[PBEsol, harmonic] TbAgS2 (space group P-421m, tetragonal): mean force constant of Ag by PBEsol = 50 N/m